Crystal & System & Theory & Remark & Result \\
\hline
gaseous IrS2 & name: iridium disulfide & G0W0@ωB97X-D3(BJ)//ωB97X-D3(BJ) & not checked against measurements; spin-contaminated & vertical ionization energy from occupied level 1 (counted from the HOMO, degenerate levels as one) 8.9 eV; vertical ionization energy from occupied level 2 (counted from the HOMO, degenerate levels as one) 9.1 eV; vertical ionization energy from occupied level 3 (counted from the HOMO, degenerate levels as one) 9.2 eV; vertical ionization energy from occupied level 4 (counted from the HOMO, degenerate levels as one) 9.3 eV; vertical ionization energy from occupied level 5 (counted from the HOMO, degenerate levels as one) 9.6 eV; vertical ionization energy from occupied level 6 (counted from the HOMO, degenerate levels as one) 10.1 eV \\
gaseous AlH3(C2H4) & name: (ethylene)trihydridoaluminium & G0W0@ωB97X-D3(BJ)//ωB97X-D3(BJ) & - & vertical ionization energy from occupied level 1 (counted from the HOMO, degenerate levels as one) 10.8 eV \\